O vacancy near the interface of SiO2 on the (0001) and (000-1) faces of 4H-SiC, 3.4 Å into a-SiO2 from interface 1, SiO2/4H-SiC(0001) (Si face), 2 Si neighbors by HISS (remark: one site in one model; shallow levels aren't counted) → equilibrium charge state for E_F = E_VBM of 4H-SiC 2 e, stable charge q for a Fermi energy at the 4H-SiC conduction-band edge 0.00 e